Calculated properties

r2SCAN+rVV10 gives In2PaBr6 (space group P21/c) a mean electron effective mass of 19.00 electron masses.
r2SCAN shifted to the HSE06 gap with spin–orbit coupling gives Cl8Mg3Pb (space group #166) a refractive index at long wavelengths of 1.82, an electronic permittivity of 3.32, a refractive index at 589 nm of 1.86, a birefringence at long wavelengths of 0.072, a birefringence at 589 nm of 0.080 and a Abbe number of 28.
DFT (r2SCAN) predicts that AgCl4Li3 (space group #31) has a distance to the next valence band of 0.00 eV.
DFT (r2SCAN) gives InIrO6Sr2 (space group #14) an electrons per atom (filled shells, In 5s) of 0.5, a band centre from the valence band top (filled shells, In 5s) of -6.96 eV, an electrons per atom (filled shells, In 5p) of 0.7, a band centre from the valence band top (filled shells, In 5p) of -4.90 eV, an electrons per atom (filled shells, Ir 5d) of 6.3 and a band centre from the valence band top (filled shells, Ir 5d) of -4.53 eV.